Computed values

Crystal	System	Method	Remark	Number of free charge carriers in the host bands per impurity atom
Zn₂SnO₄ (P₄₁₂₂) with 6.25% of the Sn atoms replaced by Hf (7.7×10²⁰ cm⁻³)	periodic array of neutral dopants, at the undoped r2SCAN lattice, no spin-orbit coupling	TASK on r2SCAN geometries	not checked against measurements	0.00
4H polytype of SiC (P6₃mc) in which tellurium occupies 1.56% of the carbon sites (7.6×10²⁰ dopants per cm³)	periodic array of neutral dopants, site beside 4 Si (hexagonal), at the undoped r2SCAN lattice, site symmetry m, no spin-orbit coupling	TASK on r2SCAN geometries	not checked against measurements; another form is close in energy, and other methods may prefer it; one dopant per cell can't show mixed charge states	0.00
Si₃Ge (space group P-4m2) in which V replaces 6.25% of the Ge atoms (7.5×10²⁰ cm⁻³)	ordered alloy, periodic array of neutral dopants, at the undoped r2SCAN lattice, no spin-orbit coupling	r2SCAN	not checked against measurements; one dopant per cell can't show mixed charge states	0.00
bulk AlSb (F-43m) in which Ge substitutes for 6.25% of the Al (N_Ge = 1.1×10²¹ cm⁻³)	periodic array of neutral dopants, at the undoped r2SCAN+rVV10 lattice, no spin-orbit coupling	TASK on r2SCAN geometries	not checked against measurements; one dopant per cell can't show mixed charge states	0.00
3C-SiC (F-43m) with S on 3.12% of the Si sites (1.5×10²¹ cm⁻³)	periodic array of neutral dopants, at the undoped r2SCAN lattice, site symmetry 3m, no spin-orbit coupling	HSE06 on r2SCAN geometries	not checked against measurements; one dopant per cell can't show mixed charge states	0.00
InP (F-43m) with Y on 1.56% of the In sites (3.1×10²⁰ cm⁻³)	periodic array of neutral dopants, at the undoped r2SCAN+rVV10 lattice, no spin-orbit coupling	r2SCAN	not checked against measurements	0.00
Ge-substituted diamond (Fd-3m, Ge/(Ge+C) = 0.781%, Ge content 1.4×10²¹ cm⁻³)	periodic array of neutral dopants, at the undoped r2SCAN lattice, no spin-orbit coupling	LAK on r2SCAN geometries	not checked against measurements	0.00